First-principles data

At the HSE06 level, SnS in P4/nmm shows a theoretical band gap of 0.63 eV. In the lab, SnS (orthorhombic, Pnma) shows a band gap of 1.08 eV (single crystal, 300 K, indirect, optical absorption).

According to rSCAN, a sheet of Al3TeSeS has a theoretical band gap of 2.12 eV.